{"formula": "Zn3SiGe2Cl18", "case": "2D sheet", "xc": "MACE-MPA-0 (machine-learned potential)", "remark": "doubtful: the cell and its end members may not have kept one structure", "mixing enthalpy ΔH_mix with respect to ZnGeCl6 and ZnSiCl6 in the same 2D structure [meV/atom]": -0.542}